Simulation summary

Mg3CdTe4 (space group P-43m), Na on Mg's site, an ordered alloy by DD-RSH-CAM -> distance from the Na atom to its nearest neighbour, Te (charge +1) 2.83 Å, displacement of the Na atom from the lattice site (charge +1) 0.80 Å